First-principles data

At the harmonic transition-state theory on r2SCAN+rVV10//rev-vdW-DF2 level, dissociation of adsorbed BH2OC(CH3)(CHC(CH3)(O)) into adsorbed BHOC(CH3)(CHC(CH3)(O)) and an adsorbed H atom on the (321) surface of Mo (remark: the same calculation in rev-vdW-DF2 missed its lab check on barriers) shows a log10 of the forward rate constant in s⁻¹ (200 °C) of 11.4, a log10 of the forward rate constant in s⁻¹ (300 °C) of 11.7, a log10 of the forward rate constant in s⁻¹ (400 °C) of 12.0, a log10 of the backward rate constant in s⁻¹ (300 °C, per site at unit coverages) of 5.2 and a log10 of the reaction probability per collision from the gas (300 °C) of 0.0. At the harmonic transition-state theory on r2SCAN+rVV10//rev-vdW-DF2 level, amidine formation on Ru(10-11) via Me-amd(ad) + N2H4(ad) → HMe-amd(ad) + NH2NH(ad) (HMe-amd: N,N'-dimethylacetamidine, Me-amd: N,N'-dimethylacetamidinate) (remark: the same calculation in rev-vdW-DF2 missed its lab check on barriers) shows a log10 of the forward rate constant in s⁻¹ (200 °C, per site at unit coverages) of 5.7, a log10 of the forward rate constant in s⁻¹ (300 °C, per site at unit coverages) of 6.9, a log10 of the forward rate constant in s⁻¹ (400 °C, per site at unit coverages) of 7.6 and a log10 of the backward rate constant in s⁻¹ (300 °C, per site at unit coverages) of 3.8.